{"compound": "CHfNW", "space_group": "R3m", "system": "at 5 GPa", "method": "MACE-MPA-0 (machine-learned potential)", "average volume per atom [Å3/atom]": 10.9}
{"compound": "CSi7", "space_group": "P-43m", "method": "PET-OMAD-S (machine-learned potential)", "ΔEf [eV per atom]": 0.14}
{"compound": "Ga2NP", "space_group": "P-3m1", "system": "at 4.5 GPa", "method": "rVV10", "unit cell dimension a [Å]": 3.230, "length of lattice vector c [Å]": 14.63, "ρ_calc [g/cc]": 4.634, "average nearest-neighbor distance [Å]": 2.139, "distance from nitrogen to the closest atom in its first coordination shell [Å]": 1.865, "d_max from N to its first coordination shell [Å]": 1.865}
{"compound": "Hf2Ti2AlN3", "space_group": "P-3m1", "system": "at 4 GPa", "method": "GGA-PBEsol", "average volume per atom [Å3/atom]": 12.0}
{"compound": "InAl2As3", "space_group": "P3m1", "system": "+2.4% uniaxial strain along [0001]", "method": "GW (G0W0@PBE)", "calculated minimum direct energy gap [eV]": 1.093}
{"compound": "Al5AsP3Sb", "space_group": "R3m", "method": "PET-OMAD-S (machine-learned potential)", "remark": "without LO-TO splitting", "maximum zone-center phonon frequency (no LO-TO splitting) [cm⁻¹]": 445}
{"compound": "Cd3O4Zn", "space_group": "P-43m", "system": "+0.75% uniaxial strain along [001]", "method": "MACE-MPA-0 (machine-learned potential)", "strain energy Es [meV per atom]": 0.080, "uniaxial stress (+ tensile, − compressive) [GPa]": 0.222}
{"compound": "Al3Ba3Ge2Si", "space_group": "R32", "method": "GGA-PBE", "average volume per atom [Å3/atom]": 28.4}